Task: estimate the DFT-PBEsol result for SC16 AsGa (110) (t_film = 12.2 Å).
Answer: E_vac − E_VBM 4.6 eV
Experimentally, AsGa (F-43m) has an ionisation energy of 5.47 eV (single crystal, (110) face, cleaved surface, photoelectric yield spectra).

Q: What does revPBE+D3 give for V_Sb[0] (site 1 of 3) in BiSb3Se3Te3 (Cm) (pure-element reservoirs, 30-atom supercell)?
A: The defect formation enthalpy ΔHf is 2.2 eV.

Task: estimate the DFT-PBEsol result for a two-dimensional structure of Sb2Te3.
Answer: EA 4.2 eV

Q: What does rVV10 give for a two-dimensional structure of PtS2 (P-3m1) (2 monolayers)?
A: The EA is 4.9 eV.